Task: estimate the rev-vdW-DF2 result for CHCHCHCHCH(ads) → CHCHCCHCH(ads) + H(ads) on Ni-terminated δ-Ni2Si(100) (axes b < a < c) (remark: this method missed its lab check).
Answer: intrinsic activation energy of the surface step, from the adsorbed reactant 0.86 eV

Q: What does optB88-vdW//rev-vdW-DF2 give for scission of surface-bound Mo(PF)F into surface-bound MoF and PF on Mo(110) (remark: the same calculation in rev-vdW-DF2 missed its lab check)?
A: The intrinsic activation energy of the surface step, from the adsorbed reactant is 0.86 eV.